Computed values

formula, system, method, remark, result
polar orthorhombic ZrO2 (space group 29) with a cation-site Ge fraction of 6.25%, "(001) film, +2% epitaxial strain, one Zr30Ge2O64 SQS supercell", r2SCAN+rVV10, -, "Z*(Ge), mean 4.43 e; Z*(Zr), mean 5.36 e; Z*(O), mean -2.65 e"
polar orthorhombic ZrO2 (space group Pca2_1) with 3.12% of the cations replaced by Ge and 3.12% by Ti, "fully relaxed, single Zr30GeTiO64 SQS", r2SCAN+rVV10, -, "Z*(Ge), mean 4.44 e; Z*(Zr), mean 5.38 e; Z*(Ti), mean 5.36 e; Z*(O), mean -2.67 e"
"ZrO2 (tetragonal, P42/nmc) with [Ge] = 12.5% of cation sites and the dopants filling consecutive cation planes normal to the FE-phase a axis one by one", "supercell of Zr28Ge4O64, σij = 0 for all components", r2SCAN+rVV10, "the tetragonal cell is distorted, and is tetragonal only on average", "Z*(Ge), mean 4.11 e; Z*(Zr), mean 5.40 e; Z*(O), mean -2.62 e"
"Ge-doped t-ZrO2 (P42/nmc, 25% Ge on cation sites)", "fully relaxed, single Zr24Ge8O64 SQS", r2SCAN+rVV10, "the tetragonal cell is distorted, and is tetragonal only on average", "Z*(Ge), mean 4.07 e; Z*(Zr), mean 5.32 e; Z*(O), mean -2.51 e"
P21/c-phase ZrO2 doped with germanium (6.25% of cations) and containing uncompensated oxygen vacancies (1.56% of oxygen sites), "fully relaxed, single Zr30Ge2O63 SQS", r2SCAN+rVV10, -, "Z*(Ge), mean 3.62 e; Z*(Zr), mean 5.29 e; Z*(O), mean -2.63 e"
t-Hf0.5Zr0.5O2 (space group P42/nmc) with 3.12% Ge on cation sites and 3.12% uncompensated V_O per O site, "fully relaxed, single Zr16Hf15GeO62 SQS", r2SCAN+rVV10, -, "Z*(Ge), mean 1.32 e; Z*(Hf), mean 5.34 e; Z*(Zr), mean 5.45 e; Z*(O), mean -2.72 e"